DFT results

compound  system  functional  remark  transition-state destabilisation relative to the clean surface, both energies referenced to the gas (positive = less stable) [eV]
CH3CH2I* → C2H5* + I* step on the (0001) facet of Ru precovered with 2.9 TMM per nm²  1.02 nm² cell, tmm: trimethylenemethane  rev-vdW-DF2  this method missed its lab check on clean surfaces' barriers; it binds differently on the clean surface  1.84
SiH(CH3)3* → SiH(CH3)2* + CH3* over Mo(110) precovered with acetylacetonate at 2.3 nm⁻²  1.75 nm² cell, acac: acetylacetonate  rev-vdW-DF2  this method missed its lab check on clean surfaces' barriers; the layer has a lower arrangement that the search missed; only an estimate, as no saddle converged; the clean surface's cell may differ in width; further bonds break past the saddle  0.50